[rev-vdW-DF2] atomic O adsorbed on Mo(110) precovered with 1.1 C6H6 per nm², 1.75 nm² cell: shortest bond from adsorbate O to surface Mo = 2.05 Å
[r2SCAN+rVV10] O2 adsorbed at the bare (001) face of β-Mo2N, 0.69 intact molecules per nm² (remark: the surface is metastable, as it has a lower form; at best metastable, as a reacted form is lower in r2SCAN+rVV10): shortest bond from adsorbate O to surface Mo = 1.97 Å, largest change in O-O bond length on adsorption = 0.271 Å